Calculated properties

Within LDA on r²SCAN+rVV10 geometries, a tetragonal KNbO3(001) film (space group P4mm) between two short-circuited IrO2-terminated SrIrO3(001) electrodes (17 cation planes thick, ending in KO, cubic perovskite SrIrO3 strained to fit the film, abrupt single-domain model) (remark: not checked against measurements; sensitive to spin; a band edge may be pinned at the Fermi level) is found to have an out-of-plane electric field E_film (negative if opposed to the polarization P) of -2.6 MV/cm.
the Mo/o-Hf0.5Zr0.5O2/Mo stack in short circuit ((001)-oriented Pca2_1 film, (110)-oriented metal) (8 cation planes thick, ordered alloy, bcc Mo strained to fit the film, abrupt single-domain model, polarization counted from cubic fluorite, with 1/2 O removed and 1/2 N added for each outermost cation at its top interface, polarized away from the top interface) was studied in RPBE on r²SCAN+rVV10 geometries (remark: not checked against measurements), where its out-of-plane electric field E_film (negative if opposed to the polarization P) equals -0.4 MV/cm.
Within LDA on r²SCAN+rVV10 geometries, the Pt(111)/wz-Al0.67Sc0.33N(0001)/Pt(111) heterostructure under short-circuit conditions (8 cation planes thick, ordered alloy with zigzag chains of the rarer cation, fcc Pt strained to fit the film, abrupt single-domain model, with 2/3 N added for each outermost cation at its top interface, polarized away from the top interface) (remark: not checked against measurements; an electrode reconstructed) is found to have an out-of-plane electric field E_film (negative if opposed to the polarization P) of -1.1 MV/cm.
the Au(111)/wz-AlN(0001)/Au(111) heterostructure under short-circuit conditions (8 cation planes thick, fcc Au strained to fit the film, abrupt single-domain model) was studied in PBEsol in Quantum ESPRESSO on r²SCAN+rVV10 geometries (remark: not checked against measurements; the electrode is strained by up to 6.6%), where its out-of-plane electric field E_film (negative if opposed to the polarization P) equals -5.9 MV/cm.
Within r²SCAN+rVV10, the W(110)/wz-Al0.67Sc0.33N(0001)/W(110) heterostructure under short-circuit conditions (6 cation planes thick, ordered alloy with zigzag chains of the rarer cation, bcc W strained to fit the film, abrupt single-domain model) (remark: not checked against measurements; the film is so thin that its interfaces distort its middle) is found to have an out-of-plane electric field E_film (negative if opposed to the polarization P) of 4.9 MV/cm.
Within TASK on r²SCAN+rVV10 geometries, the W/o-HfO2/W stack in short circuit ((001)-oriented Pca2_1 film, (110)-oriented metal) (6 cation planes thick, bcc W strained to fit the film, abrupt single-domain model, polarization counted from cubic fluorite) (remark: not checked against measurements; the film is so thin that its interfaces distort its middle) is found to have an out-of-plane electric field E_film (negative if opposed to the polarization P) of 2.3 MV/cm.
the Pt(111)/wz-Zn0.67Mg0.33O(0001)/Pt(111) heterostructure under short-circuit conditions (8 cation planes thick, ordered alloy with zigzag chains of the rarer cation, fcc Pt strained to fit the film, abrupt single-domain model) was studied in RPBE on r²SCAN+rVV10 geometries (remark: not checked against measurements; a band edge may be pinned at the Fermi level), where its out-of-plane electric field E_film (negative if opposed to the polarization P) equals 3.1 MV/cm.
(001)-oriented polar orthorhombic Hf0.5Zr0.5O2 (space group Pca2_1) between short-circuited titanium-terminated TiN(111) electrodes (8 cation planes thick, ordered alloy, rock-salt TiN strained to fit the film, abrupt single-domain model, polarization counted from cubic fluorite, with 1/2 O removed for each outermost cation at its top interface, polarized away from the top interface) was studied in r²SCAN+rVV10 (remark: not checked against measurements; the film became distorted at an interface), where its out-of-plane electric field E_film (negative if opposed to the polarization P) equals -3.0 MV/cm.